According to PBE+U, F2FeO2Sb (C2/c) has a largest on-site spin moment of 4.360 μ_B.